Computed values

triclinic Mn6Fe7 [No. 2], (011) surface by DFT (r2SCAN) -> electron work function 3.79 eV
rock salt vanadium nitride [No. 225], (100) surface by DFT (r2SCAN) -> electron work function 3.57 eV; vs experiment: VN (Fm-3m): work function = 3.56 eV